{"compound": "BeZnGe2N4", "space_group": "Pmm2", "method": "r²SCANh", "net magnetization [μ_B/atom]": 0.0}
{"compound": "Tb2Ir2CuZn", "space_group": "C2/m", "method": "r²SCAN", "remark": "4f moments left out", "net magnetization [μ_B/atom]": 0.0}